Compound	Symmetry	System	Method	Result
ScTi2FeO6	R3	-	MACE-MPA-0 (machine-learned potential)	average volume per atom 11.1 Å3/atom
CdAlGaS4	P2, monoclinic	under uniaxial strain of +2% in the [100] direction, other dimensions fixed	HSE06@PBE	computed smallest valence-to-conduction band gap at the same k-point 3.313 eV
TiNb2CN2	I4mm	-	DFT (PBE)	average volume per atom 10.6 Å3/atom
Ti2WC2Si	P63mc	-	DFT (PBE)	D_calc 7.668 g/cm^3; ⟨d_NN⟩ 2.208 Å; unit-cell parameter a 3.084 Å; unit-cell edge length c 17.44 Å; average of the 3 shortest interatomic distances from the W site 2.124 Å